Crystal  Case  Method  Remark  log10(equilibrium coverage) of the molecularly adsorbed species at 250 °C, as a fraction of sites and with reactions neglected
Cu(111) (clean surface)  (benzene)(1,3-cyclohexadiene)ruthenium adsorbed on a full inhibitor layer of aniline (bound by aniline → C6H6N* + ½ H2; 5.4 per nm²), less one molecule per cell,, 1.48 nm² cell, gas at 10 Pa  transition-state theory on rev-vdW-DF2//r²SCAN+rVV10  not checked against measurements; with estimated vibrations  -9.1
a-HfO$_2$ (6.7 OH/nm²)  (cyclopentadienyl)tris(dimethylamido)hafnium adsorbed on a full inhibitor layer of benzotriazole (bound by benzotriazole + OH* → C6H4N3* + H2O; 4.2 per nm²), 1.19 nm² cell, gas at 10 Pa  transition-state theory on HSE06-D3(BJ)//r²SCAN+rVV10  not checked against measurements; one patch of a glass that a learned potential made; with estimated vibrations  -6.9
0.50 ML O/W(110) in the (2×1) phase (3-fold hollow sites)  tricarbonyl(trimethylenemethane)ruthenium adsorbed, 1.13 nm² cell, gas at 10 Pa  transition-state theory on rev-vdW-DF2//r²SCAN+rVV10  not checked against measurements; a bond of the adsorbed molecule is much longer than in the gas; a lower, reacted state exists  -8.3
TiN(111) covered by a full O layer sitting where the next N layer would be, one-third H-terminated, with the O-MoO$_2$Br* formed by O-H* + MoO$_2$Br$_2$ → O-MoO$_2$Br* + HBr  H2 adsorbed, 0.93 nm² cell, gas at 10 Pa  transition-state theory on rev-vdW-DF2//r²SCAN+rVV10  not checked against measurements; the reference surface relaxed to a lower form  -7.0
bare Co(0001)  (1-ethyl-1,4-cyclohexadiene)(ethylbenzene)ruthenium adsorbed, 1.47 nm² cell, gas at 10 Pa  transition-state theory on optB88-vdW//r²SCAN+rVV10  not checked against measurements; the adsorbed molecule has a nearly broken bond  0.0
Si(100)-(2×1), with one H on each dimer atom, carrying the product of Ru(dmbd)(CO)3 → Ru(dmbd)(CO)2* + CO  H2 adsorbed, 1.18 nm² cell, gas at 10 Pa  transition-state theory on HSE06-D3(BJ)//r²SCAN+rVV10  not checked against measurements  -7.3
MoO$_2$Br$_2$-reacted amorphous WO$_3$ (4.1 OH/nm², tungsten native-oxide model), i.e. after O-H* + MoO$_2$Br$_2$ → O-MoO$_2$Br* + HBr  H2 adsorbed, 1.46 nm² cell, gas at 10 Pa  transition-state theory on HSE06-D3(BJ)//r²SCAN+rVV10  not checked against measurements; one patch of a glass that a learned potential made  -6.8
β-Mo$_2$N-type W$_2$N(001), tetragonal, bare  MoCl5 adsorbed, 1.46 nm² cell, gas at 10 Pa  transition-state theory on optB88-vdW//r²SCAN+rVV10  not checked against measurements; its electronic state is in doubt; the slab has a lower form  0.0